Calculated properties

Within DFT-PBEsol, a freestanding sheet of ordered In₀.₅Ga₀.₅S (-0.5% uniaxial strain along the shortest lattice vector) (remark: doubtful) is found to have a mh* (harmonic average over directions) of 3.450 m_0. ordered InCl₀.₇₅Br₀.₂₅ (space group #123) (under an applied pressure of 4.5 GPa) was studied in DFT-PBEsol (remark: doubtful: the gap is so narrow that the bands may be inverted), where its mh* (harmonic average over directions) equals 0.075 m_0. Within DFT (LDA), KPbCl3 (space group Pm-3m) is found to have a mh* (harmonic average over directions) of 0.181 m_0, a shear modulus (VRH average) of 9.14 GPa, a modulus of elasticity (Hill average) of 24.78 GPa, an elastic constant C11 of 70.24 GPa and an elastic constant C12 of 7.64 GPa. ordered Ga₀.₅Al₀.₅N (space group #156) (+4.5% biaxial strain parallel to (0001), zero out-of-plane strain) was studied in DFT-PBEsol, where its mh* (harmonic average over directions) equals 0.533 m_0 and its average in-plane stress (tensile positive) equals 18.17 GPa. Within DFT-PBEsol, YLuO₃ (space group #156) (-1.5% isotropic strain within the (0001) plane) is found to have a mh* (harmonic average over directions) of 0.863 m_0. Within mBJ, ordered Na₀.₇₅Li₀.₂₅S (space group #164) (remark: doubtful) is found to have a mh* (harmonic average over directions) of 1.700 m_0. Within DFT-PBE, ordered Ga₀.₅Al₀.₅P₀.₅Sb₀.₅ (space group #25) (remark: doubtful: the gap is so narrow that the bands may be inverted) is found to have a mh* (harmonic average over directions) of 0.124 m_0. Within DFT-PBEsol, InBN₂ (space group #156) is found to have a mh* (harmonic average over directions) of 0.375 m_0. Y₂O₂Se (space group #164) (under uniaxial strain of -1% in the [0001] direction) was studied in DFT-PBE, where its mh* (harmonic average over directions) equals 0.679 m_0, its elastic strain energy equals 0.887 meV per atom and its uniaxial stress (tension positive) equals -1.544 GPa. Within DFT-PBE, YInN₂ (space group #156) (remark: doubtful) is found to have a mh* (harmonic average over directions) of 2.442 m_0. ZrGeSi₂O₈ (space group #12) (under an applied pressure of 2 GPa) was studied in DFT-r2SCAN, where its mh* (harmonic average over directions) equals 1.501 m_0. CrMoO6 (space group P21/m) was studied in revTPSS, where its mh* (harmonic average over directions) equals 1.956 m_0. ordered GaP₀.₅As₀.₅ (space group #156) was studied in r2SCAN+rVV10, where its mh* (harmonic average over directions) equals 0.187 m_0. Y₂TiSiO₇ (space group #8) was studied in DFT-r2SCAN (remark: doubtful), where its mh* (harmonic average over directions) equals 3.924 m_0. Cd₅HgS₃Se₃ (space group #8) (+3% biaxial strain parallel to (001), zero out-of-plane strain) was studied in DFT-PBEsol, where its mh* (harmonic average over directions) equals 0.135 m_0 and its average in-plane stress (tensile positive) equals 3.216 GPa. Rb₂KInF₆ (space group #225) was studied in DFT-r2SCAN, where its mh* (harmonic average over directions) equals 2.230 m_0.